Hf3S4Se2 in Cm, #8, -0.5% biaxial strain in the (010) plane; PBE+D3(BJ); hole effective mass (harmonic mean over directions): 0.400 m₀; strain energy Es: 0.404 meV per atom; half-trace of the in-plane stress tensor (compression negative): -0.483 GPa
scandium copper sulfide (ScCu3S3) in R-3, #148; PBEsol; hole effective mass (harmonic mean over directions): 0.393 m₀
tungsten molybdenum oxide (W2MoO9) in Cmmm, #65, +1.6% biaxial strain in the (001) plane, other dimensions held; PBEsol (remark: doubtful: the gap is so narrow that the bands may be inverted); hole effective mass (harmonic mean over directions): 1.869 m₀
Hf2PtNiSn2 in R3m; PBEsol; hole effective mass (harmonic mean over directions): 0.521 m₀
strontium magnesium fluoride (SrMgF4) in Cmc2_1, #36, +1% biaxial strain in the (001) plane; PBE (remark: doubtful); hole effective mass (harmonic mean over directions): 8.751 m₀
Li2TaSbO6 in R3, #146, +2.4% biaxial strain in the (11-20) plane, other dimensions held; PBEsol (remark: doubtful); hole effective mass (harmonic mean over directions): 2.391 m₀; strain energy Es: 12.56 meV per atom
copper indium scandium oxide (Cu2InScO4) in P2/m, #10, on the lattice of Cu2InAlO4; r²SCAN (remark: doubtful); hole effective mass (harmonic mean over directions): 4.077 m₀
spinel Na2MoO4, +0.5% uniaxial strain along [001]; PBEsol; hole effective mass (harmonic mean over directions): 6.234 m₀; strain energy Es: 0.035 meV per atom; uniaxial stress σ (positive in tension): 0.422 GPa